r²SCAN run on Mg₂Y₂Si₂Te(0001) slab (#194) (remark: on (0001), N next to Mg, H to Mg and Si) finished: activation barrier Ea for NH₃(ads) dissociation calculated with the r2SCAN functional = 1.22 eV, r2SCAN activation energy for NH₃ dissociation from the gas phase = 0.32 eV, r2SCAN transition-state energy for NH₃ dissociation = 0.32 eV
r²SCAN run on intermetallic Fe₁₃Ga₃(100) slab (#38) (remark: on the second side of (100), next to Fe) finished: activation barrier Ea for NH₃(ads) dissociation calculated with the r2SCAN functional = 1.01 eV, r2SCAN activation energy for NH₃ dissociation from the gas phase = 0.40 eV, final-state energy for NH₃ dissociation onto adjacent sites (r2SCAN) = -0.99 eV, r2SCAN transition-state energy for NH₃ dissociation = 0.4 eV
r²SCAN run on Co₅Cr₂W₂TiGe₅(010) slab (#44) (remark: on (010), N next to Co and Cr, H to Co) finished: activation barrier Ea for NH₃(ads) dissociation calculated with the r2SCAN functional = 0.60 eV, r2SCAN transition-state energy for NH₃ dissociation = -0.4 eV
r²SCAN run on CrB-type niobium monoboride(111) slab (remark: on (111), nearest to Nb) finished: activation barrier Ea for NH₃(ads) dissociation calculated with the r2SCAN functional = 0.92 eV, r2SCAN transition-state energy for NH₃ dissociation = -0.31 eV
r²SCAN run on yttrium gallium telluride Y₄GaTe₃ (#91), (110) face (remark: on (110), N next to Y, H to Ga and Y) finished: activation barrier Ea for NH₃(ads) dissociation calculated with the r2SCAN functional = 1.03 eV, final-state energy for NH₃ dissociation onto adjacent sites (r2SCAN) = -0.99 eV, r2SCAN transition-state energy for NH₃ dissociation = -0.07 eV
r²SCAN run on VNi14Si (P4/mmm), (101) surface (remark: on the VNi7 side of (101), N next to V, H to Ni and V) finished: activation barrier Ea for NH₃(ads) dissociation calculated with the r2SCAN functional = 0.90 eV, r2SCAN transition-state energy for NH₃ dissociation = -0.31 eV
r²SCAN run on Sc4SeS4 (C2/m), (31-2) surface (remark: on (31−2), N next to Sc, H to S) finished: activation barrier Ea for NH₃(ads) dissociation calculated with the r2SCAN functional = 1.64 eV, r2SCAN activation energy for NH₃ dissociation from the gas phase = 0.56 eV, final-state energy for NH₃ dissociation onto adjacent sites (r2SCAN) = 0.52 eV, r2SCAN transition-state energy for NH₃ dissociation = 0.56 eV
r²SCAN run on Sc₅NSe₅(101) slab (#12) (remark: on (101), N next to Sc, H to N and Sc) finished: activation barrier Ea for NH₃(ads) dissociation calculated with the r2SCAN functional = 0.92 eV, r2SCAN transition-state energy for NH₃ dissociation = -0.24 eV
r²SCAN run on intermetallic Sr₅CuIn₂(100) slab (#46) (remark: on (100), N next to Sr, H to In and Sr) finished: activation barrier Ea for NH₃(ads) dissociation calculated with the r2SCAN functional = 0.70 eV, r2SCAN transition-state energy for NH₃ dissociation = -0.04 eV, final-state energy for NH₃ dissociation onto adjacent sites (r2SCAN) = -1.43 eV
r²SCAN run on Nd5CSe4 (C2/m), (10-1) surface (remark: on (10−1), N next to Nd, H to C and Nd) finished: activation barrier Ea for NH₃(ads) dissociation calculated with the r2SCAN functional = 0.58 eV, r2SCAN transition-state energy for NH₃ dissociation = -0.29 eV
r²SCAN run on TaW3B4 (Cm), (112) surface (remark: on the TaWB2 side of (112), N next to Ta, H to B and Ta) finished: activation barrier Ea for NH₃(ads) dissociation calculated with the r2SCAN functional = 1.32 eV, r2SCAN transition-state energy for NH₃ dissociation = -0.12 eV, final-state energy for NH₃ dissociation onto adjacent sites (r2SCAN) = -0.98 eV
r²SCAN run on yttrium gallium telluride Y₅GaTe₄ (#15), (101̄) face (remark: on (10−1), N next to Y, H to Ga and Y) finished: activation barrier Ea for NH₃(ads) dissociation calculated with the r2SCAN functional = 0.95 eV, final-state energy for NH₃ dissociation onto adjacent sites (r2SCAN) = -1.16 eV, r2SCAN transition-state energy for NH₃ dissociation = -0.12 eV
r²SCAN run on calcium chromium nitride Ca₂CrN₃ (#2), (110) face (remark: on (110), nearest to Ca and N) finished: activation barrier Ea for NH₃(ads) dissociation calculated with the r2SCAN functional = 0.18 eV, r2SCAN transition-state energy for NH₃ dissociation = -0.78 eV, final-state energy for NH₃ dissociation onto adjacent sites (r2SCAN) = -1.52 eV
r²SCAN run on NiAs-type titanium monoarsenide(101̄0) slab (remark: on (10−10), N next to Ti, H to As and Ti) finished: activation barrier Ea for NH₃(ads) dissociation calculated with the r2SCAN functional = 0.90 eV, r2SCAN transition-state energy for NH₃ dissociation = -0.28 eV
r²SCAN run on Hf2ZrC3 (Immm), (103) surface (remark: on (103), N next to Hf, H to C and Hf) finished: activation barrier Ea for NH₃(ads) dissociation calculated with the r2SCAN functional = 0.88 eV, r2SCAN transition-state energy for NH₃ dissociation = 0 eV
r²SCAN run on Tb2PbO (P4/nmm), (001) surface (remark: on (001), N next to Tb, H to Pb and Tb) finished: activation barrier Ea for NH₃(ads) dissociation calculated with the r2SCAN functional = 1.55 eV, r2SCAN activation energy for NH₃ dissociation from the gas phase = 0.59 eV, final-state energy for NH₃ dissociation onto adjacent sites (r2SCAN) = 0.47 eV, r2SCAN transition-state energy for NH₃ dissociation = 0.59 eV